tetragonal Ga4P2AsSb (space group P-4m2, #115) by PBEsol => elastic constant C13 50.10 GPa, elastic constant C33 111.7 GPa, elastic constant C44 52.62 GPa, νH 0.247, empirically estimated Vickers hardness 6.512 GPa, speed of sound (longitudinal, polycrystalline) 5.107 km s⁻¹
CaPb2Br6 (space group R-3m) by rVV10 => elastic constant C13 13.42 GPa, elastic constant C33 21.60 GPa, elastic constant C44 8.24 GPa, νH 0.307